Simulation summary

According to r²SCAN, Cd2Mg2RbKCs2Sb4 (Fmm2) has a directionally averaged hole effective mass (harmonic mean) of 0.425 m_e and an E_mix (ref. CsRbMgCdSb2 and CsKMgCdSb2, both Pmm2) of -0.101 meV atom⁻¹.
According to GGA-PBEsol, SrBa3N2FBr (Pm) (remark: doubtful) has a directionally averaged hole effective mass (harmonic mean) of 4.266 m_e.
According to GGA-PBEsol, SnHfGe2O8 (Imm2) has a directionally averaged hole effective mass (harmonic mean) of 1.571 m_e, a polycrystalline shear modulus in the Voigt-Reuss-Hill approximation of 97.92 GPa, an isotropic Young's modulus in the Voigt–Reuss–Hill (VRH) scheme of 253.8 GPa, a polycrystalline Poisson's ratio ν (Hill average) of 0.296 and an aggregate compressional wave velocity V_P of 6.837 km s⁻¹.
According to vdW-DF, ZrHfSe4I4 (P1) has a directionally averaged hole effective mass (harmonic mean) of 1.204 m_e.
At the GGA-PBEsol level, PbIn2HgI4 (C2/m) shows a directionally averaged hole effective mass (harmonic mean) of 0.299 m_e.
At the GGA-PBEsol level, Ag2HPS4 (P1) shows a directionally averaged hole effective mass (harmonic mean) of 1.200 m_e, a polycrystalline shear modulus in the Voigt-Reuss-Hill approximation of 9.96 GPa, an isotropic Young's modulus in the Voigt–Reuss–Hill (VRH) scheme of 27.03 GPa, a polycrystalline Poisson's ratio ν (Hill average) of 0.357, an aggregate compressional wave velocity V_P of 3.287 km s⁻¹ and a transverse wave speed c_T in a polycrystalline solid of 1.549 km s⁻¹.
At the PBEsol+D3(BJ) level, Rb2KCs3S6 (Imm2) shows a directionally averaged hole effective mass (harmonic mean) of 1.928 m_e, a highest Gamma-point phonon wavenumber of the calculated cell of 486.4 cm-1 and an E_mix (ref. CsRbS2 and CsKS2, both Imm2) of -0.473 meV atom⁻¹.
At the r²SCAN level, LuOH (R-3m) shows a directionally averaged hole effective mass (harmonic mean) of 0.825 m_e.